According to r2SCAN + spin-orbit coupling + Boltzmann transport with a constant mean free path, half-Heusler PdMgSb (r²SCAN geometry) (remark: the same calculation in r2SCAN missed its lab check) has an ordinary weak-field Hall coefficient at 295 K (negative if electron-like) of 2.58 ×10⁻¹⁰ m³/C.
At the r2SCAN on r2SCAN+rVV10 geometries level, a C atom (in CH3; bonded to 3 H, and to Al and 2 Ru of the surface; one of 2 alike) of reacted InMe3 (split into CH3In (on Al and Ru) and 2 × CH3 (on Al and Ru)) on bare RuAl(110) (coverage 1.00 per nm²) (remark: other products may be lower) shows a Bader charge of C (ground state) of -0.64 e, a Bader charge of C (with the core hole, counting its charge) of -1.30 e and an adsorbate's gain of Bader electrons with the core hole (which overstates the charge transfer) of 0.64.